First-principles data

Task: estimate the ωB97M-V/SMD//B3LYP-D4 result for the second transition state in the aqueous cleavage of the Si-B bond of SiF3-BH3⁻ (a cluster model of boron-doped silicon) by OH⁻ (3 further explicit waters, etchant at 1 mol/L, associative path; at this point: H transfer) (remark: continuum solvation is poor at so high a charge).
Answer: Si-B Wiberg bond order (bond to the leaving group) 0.62, IAO net charge q(Si) of the central atom 1.80 e and q_IAO(leaving B) -0.69 e